Task: estimate the r2SCAN on r2SCAN+rVV10 geometries result for the reaction Si-O + HF → Si-F + H-O of one molecule with one Si-O bond in amorphous SiO₂ structure of typical density obtained via bond-switching moves (at a typical Si–O–Si linkage of 157°, breaking bond 1.62 Å, target Si bonded to 4 O, leaving O to 2 Si) (remark: barely checked against measurements; the glass is a bond-switching model; probably about 0.2 eV too low, to judge by coupled cluster on molecules).
Answer: transition state energy ETS (referenced to the free gas and pristine glass) 1.36 eV and energy barrier relative to the most stable pre-reaction complex at the bond 1.57 eV

Q: What does r2SCAN-D4//ωB97X-D3(BJ) give for e + InH₂I → I + InH₂+ + 2e (dissociative ionization, gas phase) (remark: not checked against measurements)?
A: The reaction threshold energy from thermochemistry at 0 K is 9.83 eV.

Task: estimate the rev-vdW-DF2 result for the MoOCl₄ adsorption complex on clean Cu(111) (undissociated, 1.14 molecules/nm²) (remark: the same calculation in r2SCAN+rVV10 missed its lab check; at best metastable, as a reacted form is lower in r2SCAN+rVV10).
Answer: adsorption energy, negative when adsorption is favourable -2.32 eV

Q: What does rev-vdW-DF2 give for Ti(CH3)2Cp2 adsorbed on Si-terminated C54-TiSi2(111) precovered with 8.8 Si per nm² (surface cell area 1.82 nm²) (remark: a pose with a barely broken bond is lower; an adsorbed state may be short-lived; the search may have missed a lower arrangement of the layer)?
A: The q_Bader(ads) is -0.04 e, the adsorbate-induced work function change is 0.05 eV and the top harmonic vibrational frequency of the adsorbed species is 3162 cm⁻¹.